Formula; Space group; Case; Functional; Remark; Result
the reaction CH2OH* → HCHO* + H* on Al-terminated RuAl(100); -; -; rev-vdW-DF2; this method missed its lab check; energy barrier for the surface reaction from the adsorbed initial state 0.53 eV
gas-phase reaction SiMe3(nBu) → SiMe3 + nBu; -; -; a collision-limit estimate on r2SCAN-D4//PBE0-D3(BJ); not checked against measurements; "upper-limit estimate of log10(k_∞ / s⁻¹) at T = 200 °C -17.1; upper-limit estimate of log10(k_∞ / s⁻¹) at T = 300 °C -10.6; upper-limit estimate of log10(k_∞ / s⁻¹) at T = 400 °C -6.0"
gas-phase reaction ZnClBr → ZnCl + Br; -; -; ωB97M-V//PBE0-D3(BJ); -; "BDE at 298 K 369.2 kJ/mol; reaction Gibbs free energy at 298 K and 1 bar 331 kJ/mol; reaction Gibbs free energy at 500 K and 1 bar 304 kJ/mol; reaction Gibbs free energy at 700 K and 1 bar 277 kJ/mol"
reaction Al(C2H5)(EtCp)* → Al(EtCp)* + C2H5* on Al/Ni-terminated NiAl(110); -; -; r2SCAN+rVV10//rev-vdW-DF2; the same calculation in rev-vdW-DF2 missed its lab check; energy barrier for the surface reaction from the adsorbed initial state 0.18 eV
wurtzite ZnO; P63mc; interstitial Co; HSE06; -; "Co–O nearest-neighbour bond length for charge +2 2.01 Å; Co–O nearest-neighbour bond length for charge +1 1.79 Å"
Al0.67Sc0.33N in the sodium chloride structure with Be occupying 12.5% of the cation positions and 4.17% of the N positions left vacant to balance the charge; -; stress-free, one quasi-random Al26Sc16Be6N46 cell; PBEsol; the same calculation in r2SCAN+rVV10 missed its lab check; ΔE relative to wurtzite 21.1 meV per formula unit
pristine Ru(0001); -; inhibitor layer of butanal (bound by butanal → C4H7O* + ½ H2), 1.57 nm² cell; optB88-vdW//r2SCAN+rVV10; r2SCAN+rVV10 missed its lab check on layers' densities and losses; reaction energy per added molecule from 3.8 to 4.4 per nm² -0.18 eV
rutile TiO2 with 2 Ga_Ti and 1 V_O per 8-f.u. cell; -; lowest arrangement found, (110) film clamped to the lattice of SnO2, space group P1, the ideal rutile cell's axes a ≤ b; PBEsol; "the same calculation in PBEsol on the r2SCAN+rVV10 structure missed its lab check; for one orientation of the dopants"; "high-frequency dielectric constant along a 5.63; clamped-ion permittivity along the b axis 5.77; optical permittivity ε_∞ along c 6.31"
bcc Fe; Im-3m; vanadium (V, which isn't a vacancy) on Fe's site; RPBE; this method missed its lab check; elastic dipole P, with P_ij = P δ_ij (positive for expansion of the host) 3.3 eV
gas-phase reaction InH3(C2H4) → InH3 + C2H4; -; -; PBE0-D3(BJ); this method missed its lab check; "BDE at 298 K 34.8 kJ/mol; entropy of reaction at 298 K and 1 bar 110 J/(mol K)"
gaseous Ge(NHMe)4; -; name: tetrakis(methylamino)germane; ωB97X-D3(BJ); -; "stockholder (Hirshfeld) charge on Ge 0.53 e; Hirshfeld charge on each methylamido ligand -0.13 e"
Al at the Cu Σ11 (113) symmetric tilt GB with [1-10] tilt axis (fcc); -; substituting on the most compressed Cu site, one solute atom per 0.85 nm²; r2SCAN; this method missed its lab check; E_seg relative to a substitutional site in bulk Cu (negative if bound) 0.01 eV
α-quartz silica; #154; Sn_Si–v_O complex, net spin 1 μB at charge +1 and 0 μB at charge 0; r2SCAN; one charge is never the lowest (negative U); "configuration-coordinate difference ΔQ between the q = +1 and q = 0 equilibrium geometries 9.62 amu^½ Å; largest single-atom relaxation between charge states +1 and 0 1.39 Å"
the reaction Al(MeCp)I2* → AlI2* + (MeCp)* on Al/Sc-terminated Al3Sc(111); -; -; optB88-vdW//rev-vdW-DF2; the same calculation in rev-vdW-DF2 missed its lab check; "energy barrier for the surface reaction from the adsorbed initial state 0.20 eV; transition-state energy relative to the gas-phase reactant -2.38 eV"
Mg-substituted polar orthorhombic Hf0.5Zr0.5O2 with Mg on 3.12% of cation sites and 1.56% of the O sites vacant to compensate it; -; (001) film at +2% biaxial strain, one quasi-random Zr16Hf15MgO63 cell, uniform polarization reversal with the polar and spacer layers swapping roles; LDA; "the same calculation in r2SCAN+rVV10 missed its lab check; real films switch at far lower fields"; "intrinsic switching field from the maximum slope of the energy path, forward 27.8 MV/cm; intrinsic coercive field from the maximum slope of the switching path, backward 21.8 MV/cm"
AlN (wurtzite), Ca content 16.7% and Hf content 16.7% of cation sites; -; (0001) film at -3% biaxial strain, one quasi-random Al32Ca8Hf8N48 cell; LDA; the same calculation in r2SCAN+rVV10 missed its lab check; squared thickness-mode coupling factor k_t² 4.6 %
HfO2 (hafnium oxide); #29; H_i, net spin 1 μB at charge 0 and 0 μB at charge -1, in a metastable form at charge 0; HISS; "one charge is never the lowest (negative U); such values missed their lab check"; "lattice relaxation energy in charge state 0, starting from the relaxed structure of charge state -1 2.03 eV; S (q = 0, from the q = -1 geometry) 68; effective phonon energy at charge 0, 0/-1 configuration coordinate 27 meV; lattice relaxation energy in charge state -1, starting from the relaxed structure of charge state 0 2.59 eV; S (q = -1, from the q = 0 geometry) 76; effective phonon energy at charge -1, 0/-1 configuration coordinate 32 meV"
antipolar Pbca ZrO2 with a cation-site Si fraction of 3.12% and an uncompensated O-site vacancy fraction of 1.56%; -; stress-free, one quasi-random Zr31SiO63 cell; HSE06 on r2SCAN+rVV10 geometries; not checked against measurements; calculated VBM–CBM gap (counting any defect levels) 2.8 eV
splitting of a free H2NO molecule into neutral HNO and H fragments; -; -; PBE0-D3(BJ)//ωB97X-D3(BJ); not checked against measurements; bond cleavage energy at 0 K 2.94 eV
hydroxylated MgO(111) surface with 13.1 bridging OH groups per nm²; -; "surface O atom (bonded to H and 3 Mg, and to Mg of the adsorbate; donating an H bond to O; 0.3 Å above the adsorbate-free surface's top heavy atom) beside the adsorbed product of the step O-H* + O-Mg(C5H5)* → (O)2Mg* + CpH (earlier: MgCp2 binds at O-H and loses Cp as CpH), coverage 1.09 per nm²"; r2SCAN ΔSCF on r2SCAN+rVV10 geometries; "its lab check passed, but had no case like this; the product may have lower forms"; "E_B(O 1s) (adsorbate-free surface E_vac = 0, calibrated to one experimental line) 534.92 eV; binding energy offset of the oxygen 1s photoemission peak from the substrate's own peak 2.69 eV; O 1s core-level shift excluding final-state screening, relative to the same line of the substrate 2.08 eV; final-state contribution to the O 1s core-level shift relative to the substrate peak 0.61 eV"
gaseous ReMe3; -; name: trimethylrhenium; B2GP-PLYP-D3(BJ)//ωB97X-D3(BJ); the singlet is spin-contaminated, so the true gap is probably about twice this; singlet–triplet splitting ΔE_ST (singlet minus triplet, no ZPE) 0.40 eV
bare amorphous InGaZnO4; -; "Al atom (in C2H6Al; bonded to 2 C, and to 2 O of the surface) of reacted AlMe3 (split into C2H6Al (on O and Zn) and CH3 (on In)), coverage 0.86 per nm²"; r2SCAN ΔSCF on r2SCAN+rVV10 geometries; "not checked against measurements; one small patch, and a learned potential made the glass; other products may be lower"; "Al 2p3/2 chemical shift referenced to Al bonded to 3 C in trimethylaluminum (TMA) vapor 0.02 eV; initial-state part of the Al 2p3/2 shift (relative to Al bonded to 3 C in gaseous AlMe3) 1.39 eV; final-state (screening) part of the Al 2p3/2 shift (relative to Al bonded to 3 C in gaseous AlMe3) -1.37 eV"
gaseous SnCl2(py); -; name: dichloro(pyridine)tin; ωB97M-V//ωB97X-D3(BJ); -; "C(2p) character of the attached electron's orbital at the anion's equilibrium geometry 72 %; N(2p) character of the attached electron's orbital at the anion's equilibrium geometry 23 %; root-mean-square radius of the excess electron's orbital at the optimized anion geometry 2.0 Å"
SiCl3CH3* → CH3* + SiCl3* on Si-terminated CoSi2(111); -; -; RPBE//rev-vdW-DF2; "a structure isn't fully relaxed; the reactant is unbound in this method, so this means little"; energy barrier for the surface reaction from the adsorbed initial state 1.95 eV
Cu2Sb; P4/nmm; r2SCAN structure; HSE06 + Boltzmann transport with a constant relaxation time; the same calculation in r2SCAN missed its lab check on Hall coefficients for a constant mean free path; "ordinary R_H (B ∥ a, B → 0, 295 K) 1.04 ×10⁻¹⁰ m³/C; low-field ordinary Hall coefficient R_H at 295 K for B ∥ c 1.28 ×10⁻¹⁰ m³/C; ordinary Hall effect (OHE) coefficient averaged over orientations at 295 K (weak field, negative for electrons) 1.12 ×10⁻¹⁰ m³/C"
a free-standing (101) film of 8 cation layers cut from polar orthorhombic (Pca21) ZrO2; -; polar axis c, with 5 H2O taken up on each face per 37 Å² cell; PBEsol on r2SCAN+rVV10 geometries; "not checked against measurements; includes the effect of the field from its faces' net charge; it may have no barrier to the lower form; only metastable"; "slab energy in excess of the bulk crystal and free H2O at 0 K, divided by the total area of both surfaces -0.631 J/m²; relative energy (references: bulk monoclinic P21/c and free H2O, 0 K) -130.4 meV per cation"
Na–W pair (neutral atoms, isolated); -; lowest electronic state found, relative to the separate atoms; scalar-relativistic r2SCAN; "not checked against measurements; lacks spin-orbit coupling, which matters here"; "interatomic potential energy U(r) at r = 1.5 Å 13.22 eV; interatomic potential energy U(r) at r = 1.6 Å 9.157 eV; interatomic potential energy U(r) at r = 1.8 Å 4.320 eV; interatomic potential energy U(r) at r = 2 Å 1.846 eV; interatomic potential energy U(r) at r = 2.2 Å 0.490 eV; interatomic potential energy U(r) at r = 2.4 Å -0.258 eV"
Si(001)-(2×1):H surface, apart from the reacting sites; -; reaction SiH3CH3(g) → SiH3* + CH3* (dissociative adsorption) at neighbouring atoms of two dimers in one row (bare Si and bare Si), 2.36 nm² cell; rev-vdW-DF2//r2SCAN+rVV10; not checked against measurements; "binding energy before reaction (negative if bound) -0.48 eV; E(product) − E(separated reactants) -2.50 eV"
Hf0.5Zr0.5O2 (Pca2₁) doped with Si at 6.25% of the cation sublattice; -; (001) film at -2% biaxial strain, one quasi-random Hf15Zr15Si2O64 cell, uniform polarization reversal with oxygen crossing the cation planes, through Pbcm; r2SCAN; not checked against measurements; "ΔE_sw (switching barrier) 170.5 meV per formula unit; reaction energy of polarization switching, E_final − E_initial, without dopant rearrangement -3.5 meV per formula unit; c-axis spontaneous polarization, half the polarization change on switching 80.7 μC cm⁻²"
gaseous SnCl3(NC4H8); -; name: trichloro(pyrrolidino)tin; ωB97X-D3(BJ); -; "stockholder (Hirshfeld) charge on Sn 0.58 e; algebraically smallest Hirshfeld charge of an individual chlorine atom -0.18 e; most positive Cl net atomic charge by Hirshfeld partitioning -0.17 e; Hirshfeld charge on the pyrrolidino ligand -0.07 e"
gaseous CaI; -; name: calcium monoiodide; binary-encounter-Bethe (BEB) theory on Hartree-Fock orbitals with an ωB97M-V threshold; not checked against measurements; "total electron-impact ionization cross section Q_ion(50 eV) 11.0 Å²; total electron-impact ionization cross section Q_ion(70 eV) 10.1 Å²; total electron-impact ionization cross section Q_ion(100 eV) 8.82 Å²; total electron-impact ionization cross section Q_ion(200 eV) 6.01 Å²; total electron-impact ionization cross section Q_ion(500 eV) 3.15 Å²; total electron-impact ionization cross section Q_ion(1000 eV) 1.82 Å²"
Ge (germanium); #227; slip by 1/6[11-2] on (111), in the glide set, under 2% tensile biaxial strain in the plane; r2SCAN; -; magnitude of the slip displacement vector 2.364 Å